Relaxed structures from a DFT study of a free-standing 1.21 nm thick (110) film of Rh (Fm-3m); 9 atomic layers, with 9.8 F atoms/nm² adsorbed in an ordered layer on the top face

They can include metastable forms, forms that only their symmetry keeps from distorting, and reference structures, such as a clean host or a free molecule. Many lattices were held, and may come from another functional.

A film (1 F and 9 Rh atoms), relaxed in PBEsol:
10
Lattice="2.6902 0 0 0 3.8045 0 0 0 25.8" pbc="T T F"
Rh 0.014 0.007 7.679
Rh 1.359 1.909 8.865
Rh 0.013 0.007 10.22
Rh 1.359 1.908 11.574
Rh 0.014 0.006 12.853
Rh 1.356 1.908 14.197
Rh 0.008 0.006 15.571
Rh 1.349 1.908 16.896
Rh 0.001 0.007 18.153
F 2.685 3.795 20.008

A film (1 F and 9 Rh atoms), relaxed in PBEsol:
10
Lattice="2.6902 0 0 0 3.8045 0 0 0 25.8" pbc="T T F"
Rh 0.143 0.098 7.591
Rh 1.488 1.997 8.783
Rh 0.143 0.095 10.131
Rh 1.488 2.003 11.486
Rh 0.143 0.102 12.774
Rh 1.488 1.995 14.101
Rh 0.143 0.095 15.464
Rh 1.488 2.04 16.79
Rh 0.143 0.091 18.035
F 0.144 1.042 19.649

A film (1 F and 9 Rh atoms), relaxed in PBEsol:
10
Lattice="2.6902 0 0 0 3.8045 0 0 0 25.8" pbc="T T F"
Rh 0.007 0.032 7.656
Rh 1.353 1.934 8.847
Rh 0.007 0.032 10.202
Rh 1.353 1.934 11.553
Rh 0.007 0.032 12.851
Rh 1.353 1.934 14.169
Rh 0.007 0.032 15.545
Rh 1.353 1.934 16.823
Rh 0.007 0.032 18.136
F 1.353 0.032 19.666

A film (1 F and 9 Rh atoms), relaxed in r2SCAN:
10
Lattice="2.6902 0 0 0 3.8045 0 0 0 25.8" pbc="T T F"
Rh 0.007 0.032 7.591
Rh 1.353 1.934 8.8
Rh 0.007 0.032 10.16
Rh 1.353 1.934 11.538
Rh 0.007 0.032 12.846
Rh 1.353 1.934 14.172
Rh 0.007 0.032 15.57
Rh 1.353 1.934 16.857
Rh 0.007 0.032 18.192
F 1.353 0.032 19.722

A film (1 F and 9 Rh atoms, net moment 2.8 μB), relaxed in r2SCAN:
10
Lattice="2.6902 0 0 0 3.8045 0 0 0 25.8" pbc="T T F"
Rh 0.007 0.032 7.584
Rh 1.353 1.934 8.785
Rh 0.007 0.032 10.165
Rh 1.353 1.934 11.531
Rh 0.007 0.032 12.832
Rh 1.353 1.934 14.169
Rh 0.007 0.032 15.557
Rh 1.353 1.934 16.858
Rh 0.007 0.032 18.2
F 1.353 0.032 19.769

A film (1 F and 9 Rh atoms), relaxed in PBEsol:
10
Lattice="2.6902 0 0 0 3.8045 0 0 0 25.8" pbc="T T F"
Rh 0.076 0.108 7.572
Rh 1.421 2.008 8.763
Rh 0.076 0.106 10.113
Rh 1.421 2.013 11.468
Rh 0.076 0.112 12.755
Rh 1.421 2.005 14.085
Rh 0.076 0.105 15.45
Rh 1.421 2.046 16.778
Rh 0.076 0.096 18.022
F 0.076 0.958 19.68

A film (1 F and 9 Rh atoms), relaxed in r2SCAN:
10
Lattice="2.6902 0 0 0 3.8045 0 0 0 25.8" pbc="T T F"
Rh 0.076 0.048 7.551
Rh 1.421 1.947 8.758
Rh 0.076 0.042 10.118
Rh 1.421 1.949 11.495
Rh 0.076 0.053 12.798
Rh 1.421 1.936 14.13
Rh 0.076 0.026 15.504
Rh 1.421 1.978 16.826
Rh 0.076 0.038 18.112
F 0.076 1.542 19.393

A film (1 F and 9 Rh atoms, net moment 1.1 μB), relaxed in r2SCAN:
10
Lattice="2.6902 0 0 0 3.8045 0 0 0 25.8" pbc="T T F"
Rh 0.076 0.047 7.546
Rh 1.421 1.947 8.749
Rh 0.076 0.042 10.129
Rh 1.421 1.95 11.495
Rh 0.076 0.051 12.798
Rh 1.421 1.936 14.134
Rh 0.076 0.026 15.502
Rh 1.421 1.977 16.827
Rh 0.076 0.039 18.112
F 0.076 1.543 19.393
